First-principles data

formula	space group	case	method	remark	result
Co3Ga2Ge2	Immm	-	DFT (LDA)	-	DOS near E_F (about ±0.4 eV) 0.578 states/eV per atom
hexagonal Ta₂Nb₄VN₇	No. 187	S substituting for N (site 4 of 4), 14.3% S doping	mBEEF	-	calculated energy gap between occupied and unoccupied states 0.000 eV
monoclinic SnZrBr₆	No. 12	two-dimensional crystal, 2L	GLLB-SC	doubtful	CBM effective mass 0.83 mₑ
tetragonal NbNiSi₂	No. 129	(100) face, 7.1 Å thick	DFT-PBEsol	-	work function 4.7 eV
trigonal TiSn₃S₈	No. 164	-	r²SCAN+D3(BJ)	-	unit-cell parameter a 3.603 Å; c 23.53 Å
Pd7Cu4In	P-1	neutral Pd vacancy (site 2 of 4), 24-atom cell, from the pure elements	DFT (r2SCAN)	-	energy of formation 1.3 eV
monoclinic Fe₃Pt₄PdNi₄	No. 6	neutral Pd-on-Fe antisite defect (next to 6 Ni, 2 Pd and 4 Pt), periodic cell with 24 atoms	DFT-PBEsol	-	DOS near E_F (about ±0.4 eV) 0.943 states/eV per atom; spin polarization ratio near the Fermi energy -39.83 %; total spin moment m_s of the cell 23.99 Bohr magnetons; maximum site-projected spin moment 3.088 Bohr magnetons
rhombohedral RbK₂Cu₃As₂	No. 166	neutral Rb vacancy, relative to the pure elements, supercell of 32 atoms	mBEEF	doubtful: it includes the strain energy of another functional's geometry	energy of formation 1.6 eV